First-principles data

With r2SCAN molecular dynamics, we obtain for one impact of a neutral 25 eV Ar atom on (0001) surface of α-quartz SiO2 bearing 9.7 geminal silanols per nm² (incident along the normal, on a line that passes 1.53 Å from O at the top and 1.77 Å from H 0.1 Å below the top, slab at 0 K, depths below the host's highest atom, negative above it) (remark: the total energy wasn't well conserved; one trajectory, not a mean) an increase in potential energy at t = 1.2 fs of -0.02 eV, an increase in potential energy at t = 7.1 fs of 0.09 eV, an increase in potential energy at t = 13 fs of 0.88 eV, an increase in potential energy at t = 19 fs of 3.22 eV, an increase in potential energy at t = 25.3 fs of 5.46 eV and an increase in potential energy at t = 32.4 fs of 10.15 eV. With r2SCAN molecular dynamics, we obtain for one impact of a neutral 75 eV Ar atom on (100)-oriented Si slab with a 2×1 reconstruction and every dimer atom singly terminated by F (incident along the normal, aimed at a point 0.1 Å from the highest atom, which is F, on a line that passes 0.11 Å from F 1.5 Å above the top and 0.60 Å from Si at the top, slab at 0 K, depths below the host's highest atom, negative above it) (remark: one trajectory, not a mean) an increase in potential energy at t = 29.7 fs of 6.62 eV, an increase in potential energy at t = 46.6 fs of 23.41 eV, an increase in potential energy at t = 103.6 fs of 43.09 eV, an increase in potential energy at t = 214.6 fs of 43.15 eV, an increase in potential energy at t = 337.6 fs of 37.49 eV and an increase in potential energy at t = 409.6 fs of 32.59 eV. With r2SCAN molecular dynamics, we obtain for the recoil ejection of HfBr from the surface of HfO2(-111) in its monoclinic phase, terminated by 2.3 terminal and 2.3 bridging OH per square nanometre, with OH then replaced by Br at a density of 3.1 per square nanometre (kick along the outward normal to the group HfBr as a whole with ligands that it shared with its neighbours, which has 5 Hf-O, 1 Hf-Br and 1 Br-Hf bonds to the surface and whose Hf lies 2.05 Å below the highest atom, 1.31 nm² cell at 0 K, one trajectory after a recoil of 23.82 eV) an increase in potential energy at t = 127.3 fs of 14.73 eV, an increase in potential energy at t = 182.8 fs of 14.48 eV, an increase in potential energy at t = 238.3 fs of 15.39 eV and an increase in potential energy at t = 284.8 fs of 14.90 eV. Calculations on one impact of a neutral 50 eV Ar atom on rearranged form of amorphous Si3N4 with F and NH (incident at 55° from the normal, on a line that passes 0.90 Å from H 0.7 Å above the top and 0.89 Å from N at the top, slab at 0 K, depths below the host's highest atom, negative above it) with r2SCAN molecular dynamics (remark: one trajectory, not a mean; a learned potential made the glass) yield an increase in potential energy at t = 0.8 fs of -0.04 eV, an increase in potential energy at t = 5 fs of -0.03 eV, an increase in potential energy at t = 9.2 fs of 0.14 eV, an increase in potential energy at t = 13.4 fs of 1.33 eV, an increase in potential energy at t = 17.7 fs of 6.66 eV and an increase in potential energy at t = 21.9 fs of 14.06 eV.